Calculated properties

With HSE, we obtain for Cd8Se3STe4 in Pm, monoclinic (remark: doubtful: it includes the strain energy of another functional's geometry) a mixing enthalpy with respect to R3m Cd2SeTe and R3m Cd2STe of 0.767 meV/atom.